Computed values

## monoclinic In₂Ga₂S₃Te (space group #6)
PBEsol results
lowest optical phonon at the zone centre (negative if imaginary): 40.56 cm⁻¹

## monoclinic Ca₄Mg₂As₂BiSb (space group #8)
PET-OMAD-S+D3(BJ) (machine-learned potential) results
formation energy: -0.98 eV per atom